DFT results

r2SCAN+rVV10 gives the band of the Si-N stretch of NH2 bonded to Si (mixed with the motion of the slab's own bonds; 2 modes per cell) at the reacting site after the step N-H* + RuCp2 → N-Ru(C5H5)* + CpH on β-Si3N4(0001) with 6.0 NH2 and 6.0 NH per nm² (1.5 nm² cell) (remark: such values missed their lab check in r2SCAN+rVV10; the product may have lower forms) an intensity-weighted ⟨ν̃_harm⟩ of 862 cm⁻¹ and a harmonic wavenumber ν̃ of the deuterated analogue (D instead of H) of 815 cm⁻¹. PBEsol predicts that the band of the O-H stretch of OH bonded to Hf (the lower in wavenumber of 2 such; one mode per cell) at the reacting site after the step Hf-O-H* + Ti(OMe)4 → Hf-O-Ti(OMe)3* + MeOH (earlier: HfCl4 binds at O-H and loses Cl as HCl, then H2O replaces the grafted group's Cl with OH, releasing HCl (three times)) on α-cristobalite SiO2(101) surface with 4.9 single silanol groups per nm² (A_cell = 1.6 nm²) (remark: such values missed their lab check in r2SCAN+rVV10; the product may have lower forms) has a harmonic frequency of 3707 cm⁻¹.